r2SCAN + T-matrix and Boltzmann transport run on ZnInGaO4 [R3m], Ca on Zn's site, ordered model, neutral, 1e20 defects/cm³, averaged over directions (remark: this method missed its lab check; the real, disordered material conducts heat much less well; probably a little high, from the phonon mesh) finished: reduction of the lattice thermal conductivity at 300 K = 10 %, added thermal resistivity at 300 K = 4.6 m K/kW
optB88-vdW//rev-vdW-DF2 run on an adlayer of NH2 on Rh(111), 1.01 nm² cell (remark: at best metastable in rev-vdW-DF2) finished: mean formation energy per adsorbate (12.9 per nm², against NH3(g) and H2(g)) = 0.18 eV
transition-state theory on optB88-vdW//r2SCAN+rVV10 run on amorphous SiO₂ with a methylated surface, used as a model of SiOCH, having 2.8 Si-CH₃ and 1.4 OH per square nanometer, reaction O-H* + HfCp(OMe)3 → O-Hf(C5H5)(OMe)2* + MeOH (HfCp(OMe)3 = (cyclopentadienyl)trimethoxohafnium), in-plane cell area 1.45 nm², pressure of the gas 10 Pa (remark: not checked against measurements; one patch of a glass that a learned potential made; the slab may have a lower form) finished: Arrhenius activation energy of desorption of the gaseous product (250 °C) = 0.48 eV, log10 of the rate constant of desorption of the gaseous product in s⁻¹ (250 °C) = 12.4
PBEsol + Boltzmann transport with electron-phonon scattering run on L12 LaPd₃ (remark: the same calculation in r2SCAN missed its lab check) finished: phonon-limited resistivity at 295 K = 7.25 μΩ cm, electron mean free path at 295 K, as ρλ over the phonon-limited resistivity = 25.8 nm
r2SCAN+rVV10 run on (OH + H)/AlN(101̄0) at full coverage (one OH atop each surface Al, one H atop each surface N), band of the O-H stretch of weakly hydrogen-bonded OH bonded to Al (6 modes per cell), lateral cell size 0.9 nm² finished: harmonic wavenumber (intensity-weighted mean) = 3749 cm-1, harmonic wavenumber with D in place of H = 2730 cm-1
LDA on r2SCAN+rVV10 geometries run on freestanding ZrO₂ membrane with (100) faces and 6 cation layers, derived from the antipolar orthorhombic Pbca polymorph, orientation given for a 10.1 × 5.3 × 5.1 Å bulk cell, each surface carrying 3 adsorbed H₂O per 27 Å² (remark: not checked against measurements; some molecules are loosely bound and turn easily; sensitive to the arrangement of H) finished: magnitude of the difference between its faces' vacuum levels = 0.01 eV
r²SCAN run on alpha-aluminium oxide, Ga-on-Al substitution (Ga_Al), M_tot = 1 μ_B at q = -1, M_tot = 0 μ_B at q = -2 (remark: one charge is never the lowest (negative U); from an extrapolated curve; such barriers missed their lab check, and real ones can be far lower) finished: Marcus capture barrier (electron capture at charge -1) = 0.12 eV
r²SCAN run on heavily silicon-doped ZnO (P63mc, 6.25% of the zinc replaced, 2.6×10²¹ dopant atoms/cm³), periodic dopants in charge state q = 0, undoped lattice parameters from r2SCAN, w/o SOC (remark: not checked against measurements) finished: Fermi level above the conduction band edge (undoped host with as many electrons in rigid bands) = 2.400 eV, density of states at the Fermi level (undoped host with as many electrons in rigid bands) = 5.1e+21 per eV per cm³
B2GP-PLYP-D3(BJ)//ωB97X-D3(BJ) run on gaseous HfF⁻, triplet, anion of: hafnium monofluoride (remark: the singlet is spin-contaminated, so the true gap is probably about twice this; more diffuse functions might bind the anion more; the ion is at best metastable) finished: electronic energy of the singlet relative to the triplet = 0.17 eV
r2SCAN+rVV10 run on amorphous SiOC (9 at.% C, no H, modeled as Si₄₂C₁₀O₆₄), one Cl2 molecule, at rest in the deepest energy well of a single cell, centered 3.19 Å from the closest atom of the undisturbed matrix, with a closest contact of 3.22 Å between Cl and O (remark: the glass is a bond-switching model; for the intact gas, which may also react with the glass) finished: harmonic wavenumber of the guest with the glass held still (highest mode) = 550 cm-1, harmonic wavenumber of the guest with the glass held still (2nd highest mode) = 80 cm-1, harmonic wavenumber of the guest with the glass held still (3rd highest mode) = 60 cm-1, harmonic wavenumber of the guest with the glass held still (4th highest mode) = 40 cm-1, harmonic wavenumber of the guest with the glass held still (5th highest mode) = 30 cm-1, harmonic wavenumber of the guest with the glass held still (6th highest mode) = 20 cm-1
r2SCAN+rVV10 run on tetragonal (P42/nmc) HfO2 with Si on 6.25% of the cation sites, clamped to the polar phase's (111) plane at +2% biaxial strain, in its own lowest orientation, one quasi-random Hf30Si2O64 cell (remark: this method missed its lab check; the polar phase is strongly distorted; the tetragonal cell is distorted, and is tetragonal only on average) finished: energy relative to the polar Pca21 film = -28.9 meV per formula unit
PBEsol ΔSCF on r2SCAN+rVV10 geometries run on H–Si(100)(2×1) with one Si–H bond per dimer atom, surface Si atom (bonded to H and 2 Si, and to Si of the adsorbate; 0.1 Å above the adsorbate-free surface's top heavy atom; one of 2 alike) beside reacted SiH2 (inserted into a surface Si-Si bond), θ = 0.85 nm⁻² (remark: its lab check passed, but had no case like this; other products may be lower) finished: core-level Si 2p3/2 binding energy (from the vacuum level of the adsorbate-free surface, calibrated to one measured line) = 104.22 eV, core-level Si 2p3/2 binding-energy shift (relative to the substrate's own line) = 0.22 eV
LDA run on rutile TiO2 with 1 Al for Ti and 1 Ta for Ti in 8 formula units, lowest arrangement found, stress-free, space group Cm, the ideal rutile cell's axes a ≤ b (remark: not checked against measurements; undoped rutile TiO2 comes out much too soft; includes local shifts around the defects) finished: mean polar displacement of Ti along a = 0.017 Å, mean polar displacement of Ti along b = 0.017 Å, mean polar displacement of Ti along c = 0.033 Å
PBEsol ΔSCF on r2SCAN geometries run on m-hafnium dioxide, interstitial N atom (Nᵢ), charge +1, atom: O with 1 N at 1.47 Å and 3 Hf at 2.13 to 2.36 Å, 1.5 Å from the defect (remark: such values missed their lab check) finished: core-level O 1s binding-energy shift (relative to the same site in the perfect crystal) = 2.34 eV, core-level O 1s binding-energy shift (relative to the mean over O's sites in the perfect crystal) = 2.11 eV
B3LYP-D4/C-PCM run on Si-C bond-breaking step in wet etching of low-k SiCOH (modeled by the Si(OH)₃-CH₃ cluster) by aqueous NH₂O⁻, microsolvated by 3 extra waters, 1 mol/L etchant, associative route (remark: this method missed its lab check; B3LYP-D4 and ωB97M-V disagree, so the saddle may be misplaced) finished: Gibbs energy rise at 25 °C (between the two points that set ωB97M-V's barrier) = 170.6 kJ/mol
r2SCAN+rVV10//rev-vdW-DF2 run on reaction Ru(acac)(CO)* → Ru(CO)* + acac* on Ru/Si-terminated CsCl-type RuSi(110), acac: acetylacetonate (remark: this method puts whole depositions too far uphill) finished: reaction energy (each species adsorbed separately) = 1.06 eV